First-principles data

| Formula | Space group | Functional | Result |
|---|---|---|---|
| α-Mn-type Re₂₄Sc₅ | - | r²SCAN | R(450 nm) 59 %; R(550 nm) 60 %; R(633 nm) 59 %; R(650 nm) 59 % |
| PtIrRh₂La₆ | R3 | r²SCAN | first-neighbor distance r(La–Ir) 2.88 Å; first-neighbor distance r(La–Rh) 2.90 Å; first-neighbor distance r(La–Pt) 2.96 Å |
| Co₃Th₇ | P6₃mc | r²SCAN | average Bader charge of Th 0.67 e; average Bader charge of Co -1.55 e |
| Ru₂YLaSi₄ | Pm | r²SCAN | (ρλ)_max (worst transport axis) 29.0 ×10⁻¹⁶ Ω m² |